GeSi3C4 (P3m1, #156), -0.75% uniaxial deformation along [0001] by PET-OMat-S+D3(BJ) (machine-learned potential) → E_strained − E_unstrained 1.035 meV atom⁻¹, tension-positive uniaxial stress -4.000 GPa